DFT results

When a Ba_{C} center in diamond (C) (neutral) is calculated with PBEsol (partly with r2SCAN force constants) + T-matrix (remark: not checked against measurements; from a small supercell, whose images affect the defect strongly), the phonon frequency at the scattering resonance is 5.2 THz.

We ran PBEsol (partly with r2SCAN force constants) + T-matrix on a Ta_{Al} center in alpha-Al2O3 (charge +2) (remark: not checked against measurements; the defect's scattering is probably a little low; a weak resonance can come from the cell's size) and found that its phonon frequency at the scattering resonance is 3.3 THz.

When a P_{O} center in ZnInGaO4 (R3m) (ordered model, (3 Ga + 1 Zn)-coordinated O site, charge -1) is calculated with r2SCAN + T-matrix (remark: not checked against measurements; the defect's scattering is probably a little low; a weak resonance can come from the cell's size; the real, disordered material conducts heat much less well), the phonon frequency at the scattering resonance is 1.9 THz.

When Pb on Si's site in 4H-SiC (P63mc) (4H polytype, hexagonal (h) Si site, neutral) is calculated with r2SCAN + T-matrix (remark: not checked against measurements), the phonon frequency at the scattering resonance is 3.4 THz.